[r²SCAN] tetragonal Rh₃Ga(100) [I4/mmm], 7.7 Å slab: γ_surf = 2.2 J m-2
[r²SCAN] Nb5Cr4Al [P4/mmm], (110) surface, 8.8 Å film: γ_surf = 2.5 J m-2
[HSE06] orthorhombic W₇Ag(100) [Cmmm], 7.9 Å slab (remark: doubtful: it includes the strain energy of another functional's geometry): γ_surf = 3.6 J m-2
[r²SCAN] tetragonal Rh₃Si(101) [I4/mcm], 8.6 Å slab: γ_surf = 2.1 J m-2